{"formula": "delta′-Al3Li", "sg": "Pm-3m", "xc": "r2SCAN", "interband part of Im ε(ω) at a photon energy of 0.5 eV": 14, "interband part of Im ε(ω) at a photon energy of 0.75 eV": 38, "interband part of Im ε(ω) at a photon energy of 1 eV": 51, "interband part of Im ε(ω) at a photon energy of 1.25 eV": 48, "interband part of Im ε(ω) at a photon energy of 1.5 eV": 33, "interband part of Im ε(ω) at a photon energy of 2 eV": 34}
{"formula": "Sr2Pd3ZnAl4", "sg": "P-4m2", "xc": "r2SCAN", "interband part of Im ε(ω) at a photon energy of 3 eV": 4.3, "interband part of Im ε(ω) at a photon energy of 5 eV": 5.1}